WC run on Ni8AuPdSn2 (P3m1, No. 156) finished: density of electronic states g(E) within roughly 0.4 eV on either side of the Fermi level = 1.222 states/eV per atom
HSE06 hybrid DFT run on IrRuNiSi3 (Pm) finished: density of electronic states g(E) within roughly 0.4 eV on either side of the Fermi level = 0.246 states/eV per atom
N12 run on Cs4RbKBi2 (P-62m, No. 189) finished: density of electronic states g(E) within roughly 0.4 eV on either side of the Fermi level = 0.881 states/eV per atom
AM05 run on VWMoPd (P4/nmm, No. 129) finished: density of electronic states g(E) within roughly 0.4 eV on either side of the Fermi level = 0.720 states/eV per atom